Simulation summary

iron(III) antimonate (No. 13) | r2SCANh | net spin moment: 0.00 Bohr magnetons per atom
barium monoxide (No. 194) | r2SCAN | degree of elongation of the equilibrium particle shape: 1 | equilibrium morphology flatness: 1.21 | Wulff area fraction of the main facet family: 40 % | area-weighted mean surface energy from the Wulff construction: 0.40 J/m2 | 5 nm particle formation energy: -2.629 eV/atom | equilibrium morphology sphericity: 0.85